With r2SCAN, we obtain for a Pt atom occupying a Cu lattice site in wurtz-stannite MgCu2SiS4 (Pt doping level: 6.25%) a net spin moment of the cell of 1 μB and a largest spin moment on one atom of 0.334 μB.

Calculations on a neutral vacancy on the Sb sublattice (site 1 of 3) in In7GaAs5Sb3 (R3m) (calculated in a cell of 48 atoms) with r2SCAN (remark: doubtful) yield a net spin moment of the cell of 0.333 μB and a largest spin moment on one atom of 0.042 μB.

Calculations on a neutral Zn-on-Te antisite (site 2 of 3) in HgZn5S3Te3 (P3m1) (calculated in a cell of 36 atoms) with vdW-DF-cx (remark: doubtful: a missing or small moment may come from starting with too little spin, or none) yield a net spin moment of the cell of 0.000 μB and a largest spin moment on one atom of 0.000 μB.

Calculations on Sn substituting for Sb in BaCuSb (P63/mmc) (1 in 8) with HSEsol (remark: doubtful) yield a net spin moment of the cell of 0.000 μB and a largest spin moment on one atom of 0.000 μB.

Calculations on a neutral vacancy on the Ca sublattice in Ca2AsI (R-3m) (calculated in a cell of 28 atoms) with r2SCAN yield a net spin moment of the cell of 2 μB and a largest spin moment on one atom of 0.377 μB.

Calculations on a neutral vacancy on the Ga sublattice (site 5 of 8) in Ga4P3As (R3m) (calculated in a cell of 48 atoms) with LDA (remark: doubtful) yield a net spin moment of the cell of 0.003 μB and a largest spin moment on one atom of 0.000 μB.

Calculations on a Hf atom occupying a Sc lattice site in B2 ScCo (sublattice concentration 1/16) with r2SCAN+rVV10 (remark: doubtful: the moment doesn't fit the electron count, so bands are partly filled on this k-mesh) yield a net spin moment of the cell of 4.111 μB and a largest spin moment on one atom of 1.010 μB.

With rVV10, we obtain for a P atom occupying a S lattice site (site 1 of 4) in hafnium zirconium titanium sulfide (HfZr2TiS8) (P-3m1) (sublattice concentration 1/24) (remark: doubtful) a net spin moment of the cell of 0.118 μB and a largest spin moment on one atom of 0.030 μB.